diamond cubic elemental silicon, N_Si–Ge_Si complex, charge 0, spin 1/2, about C3v symmetry, nucleus: Si with 4 Si at 2.34 to 2.36 Å, 3.84 Å from the atom with the most spin, mean of 6 alike
functional: HSE06
remark: sensitive to the k-mesh
N↑ − N↓ in the atom's Voronoi cell: 0.002 electrons